Simulation summary

| Crystal | Case | Theory | Remark | Domain wall width w_shear (FK model) [nm] |
|---|---|---|---|---|
| MoSSe (Se-Mo-S upward) sliding atop MoSSe (S-Mo-Se upward) from AbA BcB to AbA CaC stacking | biaxial strain of -4%, stacking sequence read from the bottom up, capital letters denote anions | r2SCAN+rVV10 | this method missed its lab check | 5.18 |